First-principles data

crystal	space group	system	method	electron band mass [mₑ]
ordered Sn₀.₇₅Si₀.₂₅O₂	P2/m, No. 10	at 10 GPa	PBEsol	0.25
AgSbF₄	Cmmm, No. 65	-	PBE	0.95
Tl2As2SnS6	P-3	-2.4% biaxial strain in the (0001) plane	LDA	0.39
GaAl3Se6	Cm	-	r²SCAN	0.16
ZnAl2O4 spinel	Fd-3m	-	revPBE	0.34
ordered CaCl₁.₅Br₀.₅	P3m1, No. 156	-	PBE+D4	1.02
MgZn3O4	Pmm2	-	PBE	0.20
Li₂NbBiO₆	R3, No. 146	-	PBEsol	0.62